| Crystal | Space group | Case | Theory | Remark | Result |
|---|---|---|---|---|---|
| (0 1 0)-oriented Ga4AsSb3 surface | Cm | 4.3 Å film | SevenNet-0 (machine-learned potential) | - | surface formation energy 0.30 J/m² |
| (0 1 0)-oriented Cu2ClBr surface | Pmc21 | 6.6 Å film | GGA-PBEsol | - | CBM depth below vacuum 3.71 eV |
| (0 0 1)-oriented WGe surface | P213 | 5.0 Å film | r²SCAN | - | workfunction 4.60 eV |
| Li5Zn | P-62m | - | GGA-PBE | - | unscreened plasma frequency along c 6.388 eV; ⟨ρλ⟩ (orientational average) 11.13 10⁻¹⁶ Ω m²; ab-plane ρ × λ 12.15 10⁻¹⁶ Ω m²; ρλ figure of merit for c-axis transport 9.528 10⁻¹⁶ Ω m²; Poisson's ratio (Hill) 0.309; polycrystalline longitudinal elastic wave velocity v_l 4.451 km/s |
| Ge3SnSi2N8 | Pm | - | AM05 | - | calculated VBM–CBM gap 1.94 eV |
| titanium trisulfide (TiS3) | P21/m | - | PET-OMAD-S (machine-learned potential) | doubtful: it includes the strain energy of another functional's geometry | E_form -1.08 eV per atom |
| AgCuAl2 | P4mm | (110) surface, 9.9 Å film | GGA-PBE | doubtful: it includes the strain energy of another functional's geometry | surface formation energy 0.98 J/m² |
| GaSe | P-6m2 | sheet, 3 layers | PBE+D3(BJ) | - | average nearest-neighbour interatomic distance 2.461 Å; vertical distance between the top and bottom atoms 20.67 Å; average interlayer spacing 7.929 Å |